We ran rev-vdW-DF2 on Rh(111) under a methylated silica monolayer that faces it with 4 metal-bound oxygens per Si8O12 cell (model of a low-dielectric-constant material) (remark: not checked against measurements; an idealized interface) and found that its energy gained as the hydroxylated monolayer bonds to the metal and releases H2 (positive if favorable) is 0.076 J/m².
When Cu(111) under a methylated silica monolayer that faces it with 4 metal-bound oxygens per Si8O12 cell (model of a low-dielectric-constant material) is calculated with rev-vdW-DF2 (remark: not checked against measurements; an idealized interface), the energy gained as the hydroxylated monolayer bonds to the metal and releases H2 (positive if favorable) is 0.168 J/m².